Computed values

Within PBE+D3(BJ), ReSTe (P-6m2, no. 187) is found to have a cell length a of 3.308 Å, a lattice parameter c of 12.74 Å, a D_calc of 9.519 g/cm^3 and an average nearest-neighbor distance ⟨d_NN⟩ of 2.556 Å.
BaCaHf2O6 (Pmm2) (at 2 GPa) was studied in GGA-PBEsol, where its cell length a equals 4.099 Å, its lattice parameter b equals 5.801 Å, its lattice parameter c equals 5.872 Å, its D_calc equals 7.496 g/cm^3, its average nearest-neighbor distance ⟨d_NN⟩ equals 2.147 Å and its shortest Ba nearest-neighbour distance equals 2.839 Å.
AgCo2Cu2 (C2/m, no. 12) (uniaxial strain ∥ [001]: +1%) was studied in GGA-PBEsol, where its cell length a equals 8.061 Å, its lattice parameter b equals 3.484 Å, its lattice parameter c equals 5.902 Å, its D_calc equals 9.650 g/cm^3, its average nearest-neighbor distance ⟨d_NN⟩ equals 2.486 Å and its shortest Co nearest-neighbour distance equals 2.448 Å.
Within GGA-PBE, BaSnN3 (Pm-3m) is found to have a cell length a of 4.295 Å, a D_calc of 6.248 g/cm^3, an average nearest-neighbor distance ⟨d_NN⟩ of 2.325 Å, a shortest N nearest-neighbour distance of 2.147 Å and a longest N–X distance (X = first-shell neighbor) of 2.147 Å.